Simulation summary

formula	space group	system	theory	remark	result
adsorbate-free Rh (111) facet	-	N atom (bonded to 3 C, and to Rh of the surface) of intact adsorbed NMe3, surface coverage 1.01 nm⁻²	r2SCAN+rVV10	-	N-C bond distance 1.48 angstrom; N–Rh bond length to the surface 2.20 angstrom; z − z(top heavy atom of the adsorbate-free surface) 2.4 angstrom
α-cristobalite SiO₂(101) surface with 4.9 single silanol groups per nm²	-	N atom (in C6H20HfN3O3Sn; bonded to 2 C, Sn and Hf) of the adsorbed product of the step Sn-O-H* + Hf(NMe2)4 → Sn-O-Hf(NMe2)3* + HNMe2 (earlier: SnCl4 binds at O-H and loses Cl as HCl, then H2O replaces the grafted group's Cl with OH, releasing HCl (three times)), surface coverage 0.61 nm⁻²	r2SCAN+rVV10	the product may have lower forms	N-C bond distance 1.47 angstrom; N-Sn bond distance 2.22 angstrom; N-Hf bond distance 2.30 angstrom; z − z(top heavy atom of the adsorbate-free surface) 3.0 angstrom
adsorbate-free Ir (111) facet	-	N atom (bonded to 2 C and Sn, and to Ir of the surface; one of 2 alike) of intact adsorbed Sn(NMe2)4, surface coverage 0.98 nm⁻²	r2SCAN+rVV10	partly dissociated, with a bond stretched by over 18%; at best metastable, as a reacted form is lower	N-C bond distance 1.46 angstrom; N-Sn bond distance 2.40 angstrom; N–Ir bond length to the surface 2.11 angstrom; z − z(top heavy atom of the adsorbate-free surface) 2.2 angstrom
am-Al₂O₃ with a surface OH concentration of 7.2 per nm²	-	N atom (bonded to 2 C and Al; one of 2 alike) of intact adsorbed Al(NMe2)3, surface coverage 0.90 nm⁻²	r2SCAN+rVV10	one small patch, and a learned potential made the glass; the surface is metastable, as it has a lower form; at best metastable, as a reacted form is lower; a bond of the surface opens	N-C bond distance 1.44 angstrom; N-Al bond distance 1.81 angstrom; z − z(top heavy atom of the adsorbate-free surface) 1.8 angstrom
gaseous bis(dimethylamino)silane (SiH2(NMe2)2)	-	N atom (bonded to 2 C and Si; one of 2 alike), isolated molecule	r2SCAN+rVV10	-	N-C bond distance 1.45 angstrom; N-Si bond distance 1.71 angstrom
bare, unpassivated (001) surface of the C54 polymorph of TiSi₂	-	N atom (bonded to 2 C and Si, and to Ti of the surface; one of 2 alike) of intact adsorbed SiH2(NEt2)2, surface coverage 0.64 nm⁻²	r2SCAN+rVV10	the thin slab distorts; the surface is metastable, as it has a lower form; partly dissociated, with a bond stretched by over 18%	N-C bond distance 1.49 angstrom; N-Si bond distance 2.04 angstrom; N–Ti bond length to the surface 2.19 angstrom; z − z(top heavy atom of the adsorbate-free surface) 2.3 angstrom
Mo(110) slab with a p(2×1) array of O adatoms in threefold-coordinated hollows (½ monolayer)	-	N atom (bonded to 2 C and Hf, and to Mo of the surface; one of 2 alike) of intact adsorbed HfCp(NMe2)3, surface coverage 0.89 nm⁻²	r2SCAN+rVV10	at best metastable, as a reacted form is lower	N-C bond distance 1.48 angstrom; N-Hf bond distance 2.30 angstrom; N–Mo bond length to the surface 2.32 angstrom; z − z(top heavy atom of the adsorbate-free surface) 1.3 angstrom
bare TiN(100)	-	N atom (bonded to 3 C, and to Ti of the surface) of intact adsorbed NMe3, coverage 0.86 per nm²	r2SCAN+rVV10	-	N-C bond distance 1.47 angstrom; N–Ti bond length to the surface 2.45 angstrom; z − z(top heavy atom of the adsorbate-free surface) 2.4 angstrom
hydroxyl-terminated bixbyite In₂O₃(111) with 3.4 bridging OH groups per square nanometer	-	N atom (in C9H24HfN3; bonded to 2 C and Hf, and to In of the surface) of the adsorbed product of the step O-H* + Hf(NEtMe)4 → O-Hf(NEtMe)3* + HNEtMe, surface coverage 0.56 nm⁻²	r2SCAN+rVV10	the product may have lower forms	N-C bond distance 1.47 angstrom; N-Hf bond distance 2.20 angstrom; N–In bond length to the surface 2.30 angstrom; z − z(top heavy atom of the adsorbate-free surface) 1.2 angstrom
am-InGaZnO₄ with a surface OH concentration of 6.9 per nm²	-	N atom (in C11H24N3Zr; bonded to 2 C and Zr) of reacted ZrCp(NMe2)3 (turned into C11H24N3Zr (with H from the slab, on Ga and O)), surface coverage 0.86 nm⁻²	r2SCAN+rVV10	one small patch, and a learned potential made the glass; the surface is metastable, as it has a lower form; other products may be lower	N-C bond distance 1.45 angstrom; N-Zr bond distance 2.09 angstrom; z − z(top heavy atom of the adsorbate-free surface) 3.4 angstrom
Si(100)-(2×1), with one H on each dimer atom	-	N atom (in C4H12NSi; bonded to 2 C and Si) of the adsorbed product of the step Si-H* + SiH2(NEt2)2 → Si-SiH2(NEt2)* + HNEt2, coverage 0.85 per nm²	r2SCAN+rVV10	the product may have lower forms	N-C bond distance 1.46 angstrom; N-Si bond distance 1.71 angstrom; z − z(top heavy atom of the adsorbate-free surface) 3.2 angstrom
4H-SiC	P6₃mc, #186	interstitial nitrogen complexed with a substitutional phosphorus impurity at the carbon site, 4H polytype, 0 charge state, C1 symmetry	PBEsol at r2SCAN's lattice	-	N–C bond length at the defect 1.419 angstrom
gaseous (diethylamino)silane (SiH3(NEt2))	-	N atom (bonded to 2 C and Si), free molecule	r2SCAN+rVV10	-	N-C bond distance 1.46 angstrom; N-Si bond distance 1.72 angstrom
adsorbate-free Ru (0001) facet	-	N atom (in C2H6N; bonded to 2 C, and to 2 Ru of the surface) of the adsorbed product of the step Hf(NMe2)4 → Hf(NMe2)3* + NMe2*, surface coverage 0.99 nm⁻²	r2SCAN+rVV10	the product may have lower forms	N-C bond distance 1.46 angstrom; minimum N–Ru bond distance to the substrate 2.11 angstrom; distance from N to the farthest surface Ru atom bonded to it 2.21 angstrom; z − z(top heavy atom of the adsorbate-free surface) 1.8 angstrom
hydroxylated monoclinic ZrO2(-111), with 4.5 bridging OH per nm²	-	N atom (bonded to 2 C, and to Zr of the surface) of intact adsorbed pyridine, coverage 0.75 per nm²	r2SCAN+rVV10	-	N-C bond distance 1.34 angstrom; N–Zr bond length to the surface 2.51 angstrom; z − z(top heavy atom of the adsorbate-free surface) 0.9 angstrom
bare (100) face of MgO	-	N atom (bonded to 2 C and Zr, and to Mg of the surface; one of 3 alike) of intact adsorbed Zr(NEtMe)4, surface coverage 0.71 nm⁻²	r2SCAN+rVV10	-	N-C bond distance 1.46 angstrom; N-Zr bond distance 2.15 angstrom; N–Mg bond length to the surface 2.47 angstrom; z − z(top heavy atom of the adsorbate-free surface) 2.6 angstrom
gaseous tris(dimethylamido)(isopropyl)tin (Sn(iPr)(NMe2)3)	-	N atom (bonded to 2 C and Sn; one of 3 alike), free molecule	r2SCAN+rVV10	-	N-C bond distance 1.45 angstrom; N-Sn bond distance 2.04 angstrom